Compound; Symmetry; Method; D(E) averaged from about 0.2 eV below to about 0.2 eV above E_F [states/eV per atom]
TaNb2; Fd-3m; DFT (LDA); 0.737